Computed values

Crystal & Symmetry & Case & Theory & Remark & Substitution energy [eV] \\
\hline
InGaAl2O6 & R3 & Pb substituting for Al (site 2 of 2), 1 in 8 & PBE+D3(BJ) & doubtful: it includes the strain energy of another functional's geometry & 6.79 \\
AlN & - & C_N center, 1 in 18 & rSCAN & doubtful: it includes the strain energy of another functional's geometry & 5.13 \\
GaAlN2 & P3m1 & Ge substituting for Al (site 2 of 3), 1 in 12 & DFT (PBEsol) & - & 4.22 \\
SnSiO4 & Cmmm, No. 65 & Al_Si center, 1 in 4 & DFT (PBEsol) & - & 0.70 \\
Ti4AlC2As & P-6m2, No. 187 & Si_Al center, 1 in 4 & DFT (r2SCAN) & - & -0.28 \\
InAl3C3 & P-6m2, No. 187 & As_C center (4-fold site), 1 in 12 & DFT (PBEsol) & - & -1.12 \\
Zr3O & R-3c, No. 167 & P_O center, 1 in 8 & DFT (PBE) & - & 3.72 \\
W4S7Te & P3m1, No. 156 & Ta_W center (site 4 of 4), 1 in 12 & DFT (PBEsol) & doubtful: it includes the strain energy of another functional's geometry & -0.82 \\